Calculated properties

We ran DFT-PBEsol on ordered Mg0.2Cd0.2Zn0.6O (space group No. 8) and found that its formation energy referenced to the Imm2 phases of Mg2Zn3O5 and Cd2Zn3O5 is -1.271 meV/atom.